DFT results

| crystal | space group | case | method | remark | result |
|---|---|---|---|---|---|
| ZrCu4Ag | F-43m, cubic | r2SCAN structure | r²SCAN + Boltzmann transport with a constant relaxation time | this method missed its lab check on Hall coefficients for a constant mean free path; the mean Hall coefficient's sign depends on the scattering that is assumed | ordinary weak-field Hall coefficient at 295 K (negative if electron-like) -0.442 ×10⁻¹⁰ m³/C |
| interstitial H in amorphous In-Sn-Zn oxide (In:Sn:Zn = 3:1:2) | - | 145-atom sample no. 4 | HSE06 + transition-state theory with r²SCAN prefactors | a learned potential made the glass; the activation energy is too high, to judge by measurements | log10 of the defect's diffusivity in cm²/s (charge +1, at 100 °C) -16.7; log10 of the defect's diffusivity in cm²/s (charge +1, at 200 °C) -13.6; log10 of the defect's diffusivity in cm²/s (charge +1, at 300 °C) -11.6; log10 of the defect's diffusivity in cm²/s (charge +1, at 400 °C) -10.2 |